gas-phase dissociative ionization e⁻ + ZrEtCl → ZrCl + C2H5⁺ + 2 e⁻ / PBE0-D3(BJ)//ωB97X-D3(BJ) (remark: not checked against measurements; a ground state's spin is unsure) / thermodynamic threshold energy at 0 K 11.06 eV
BHI* → BH* + I* on Mo(321) / optB88-vdW//rev-vdW-DF2 (remark: not checked against measurements) / reaction energy at infinite separation of the adsorbed species -1.56 eV
hydroxylated monoclinic HfO2(-111) with 2.3 terminal and 2.3 bridging OH/nm², reaction O-H* + SiMe3(NC4H8) → O-SiMe3* + pyrrolidine (first ligand exchange), 1.31 nm² cell / RPBE//r2SCAN+rVV10 (remark: r2SCAN+rVV10 missed its lab check on barriers; a lower path may exist; the barrier may be largely the molecule's release from another site) / activation barrier relative to the adsorbed state 0.44 eV / energy of the transition state above the separated reactants 1.26 eV / Ea,rev (from adsorbed products) 1.03 eV / effective energy barrier including the desorption step (largest climb from any state to any later state) 1.26 eV
atomic O adsorbed on amorphous SiO2 with 4.1 Si-CH3 per nm², coverage 0.69 per nm², reacted: CH3O (with CH3 from the surface, on Si) / rev-vdW-DF2//r2SCAN+rVV10 (remark: not checked against measurements; one small patch, and a learned potential made the glass; other products may be lower) / energy change on reactive adsorption of the gas-phase molecule (negative if exothermic) -5.60 eV
rutile-structured TiO2, (100) film strained 25% of the way to the lattice of RuO2, space group Pnn2, the ideal rutile cell's axes / PBEsol (remark: the same calculation in PBEsol on the r2SCAN+rVV10 structure missed its lab check) / electronic contribution to the permittivity along a 7.42 / optical dielectric constant along the b axis 7.38 / clamped-ion dielectric constant in the c direction 8.64
AsH3 adsorbed on bare Rh(111), coverage 1.01 per nm², reacted: split into As (on Rh) and 3 × H (on Rh), 3 As-H bonds opened / rev-vdW-DF2 (remark: the same calculation in r2SCAN+rVV10 missed its lab check; other products may be lower) / energy change on reactive adsorption of the gas-phase molecule (negative if exothermic) -4.10 eV
N2 adsorbate on a Si/Ti-terminated (131) slab of C54-type TiSi2 (bulk axes a < b < c) / r2SCAN+rVV10//rev-vdW-DF2 (remark: the same calculation in rev-vdW-DF2 missed its lab check) / adsorption energy E_ads (negative = bound) -0.79 eV / formation energy (reference species: NH3(g), H2(g)) 1.20 eV
substrate-free Hf0.5Zr0.5O2 film with a thickness of 5 cation layers, cut parallel to the (111) plane of the polar Pca21 crystal, polar axis c, Hf and Zr in alternate planes, with 1 HF taken up on each face per 45 Å² cell / PBEsol on r2SCAN+rVV10 geometries (remark: not checked against measurements) / E_rel of the parent crystal (reference: bulk monoclinic P21/c) 55.2 meV per cation
rutile tin dioxide (P42/mnm, No. 136), Al incorporated on the Sn sublattice (Al_Sn), charge 0, spin 1/2, about C2v symmetry, nucleus: Al with 6 O at 1.85 to 2.12 Å, part of the defect, 2.12 Å from the atom with the most spin / HSE06 (remark: the isotropic part lacks core polarization) / ²⁷Al Fermi contact coupling A_iso -11.5 MHz / ²⁷Al anisotropic hyperfine constant b (A∥ = a + 2b) 0.91 MHz
β-Ga2O3 (C2/m), As on O's site, charge 0, spin 1/2, on the O site with 3 Ga at a mean 1.91 Å, about Cs symmetry, nucleus: Ga with 5 O at 1.94 to 2.17 Å and 1 As at 2.34 Å, 2.34 Å from the atom with the most spin, mean of 2 alike / DD-PBE0 on HSE06 geometries (remark: this charge is never the stable one; the isotropic part lacks core polarization) / isotropic hyperfine parameter a(⁶⁹Ga) 82.4 MHz / axial hyperfine coupling constant b of ⁶⁹Ga (with A∥ = a + 2b) 7.46 MHz
zirconium nitride (Fm-3m, No. 225) / r²SCAN (remark: not checked against measurements) / bulk Sharvin conductance per unit area in the [1-21] direction at 300 K 1.13 ×10¹⁵ S/m²
amorphous InGaO_x (In/Ga = 2/1), O atom (bonded to 3 In; 3.61 Å from the defect) at an O vacancy holding one H (charge +1; as H on metal; the missing O was bonded to 1 In and 2 Ga; nearest metals Ga at 2.1 Å, Ga at 2.5 Å, In at 3.1 Å, Ga at 3.2 Å and Ga at 3.6 Å) / r²SCAN (remark: such values missed their lab check; a learned potential made the glass) / ¹⁷O C_Q 4.32 MHz / electric-field-gradient (EFG) asymmetry η 0.62
clean W(110), bis(tert-butylimido)bis(dimethylamido)molybdenum adsorbed on a full inhibitor layer of aniline (bound by aniline → C6H6N* + ½ H2; 2.0 per nm²), less one molecule per cell,, 1.48 nm² cell / transition-state theory on rev-vdW-DF2//r2SCAN+rVV10 (remark: not checked against measurements; with estimated vibrations) / molecular desorption activation energy from the local Arrhenius slope at 250 °C 2.14 eV / log10(k_des/s⁻¹) for molecular desorption at 150 °C -1.9 / log10(k_des/s⁻¹) for molecular desorption at 250 °C 2.9 / log10(k_des/s⁻¹) for molecular desorption at 350 °C 6.2
a 2-atom Pt cluster on bare GaN(10-10), unreacted with the surface / PBEsol (remark: the same calculation in r2SCAN+rVV10 missed its lab check) / energy of the heaped or upright form less the flat-lying form 1.72 eV
hydroxylated bixbyite In2O3(111), with 3.4 bridging OH per nm², reaction O-H* + InMe3 → O-InMe2* + CH4 (first ligand exchange), 1.78 nm² cell / r2SCAN+rVV10 (remark: not checked against measurements) / ΔE_ads before reaction (negative if bound) -1.56 eV / ΔE_rxn from the separated reactants to the separated products -1.34 eV / reaction energy at the most stable site found, from separated reactants to separated products -2.13 eV / E(adsorbed products) − E(separated reactants), before desorption -1.62 eV / E_des (product) 0.29 eV
pristine AlN (10-10) facet, C atom (bonded to H and 2 C; one of 5 alike) of intact adsorbed aniline, coverage 1.08 per nm² / HSE06 ΔSCF on r2SCAN+rVV10 geometries (remark: its lab check passed, but had no case like this) / C 1s BE (vs. E_vac of the adsorbate-free surface, one-point calibration to experiment) 290.41 eV